r2SCAN meta-GGA gives Ag1 Y2 in P-62m (at 2 GPa) a density of states N(E) averaged over approximately EF ± 0.2 eV of 0.635 states/eV per atom.